First-principles data

According to PBE, hexagonal As1 Dy1 Ni1 (P63/mmc, hexagonal) has a unit-cell parameter a of 4.062 angstrom and a length of lattice vector c of 15.31 angstrom.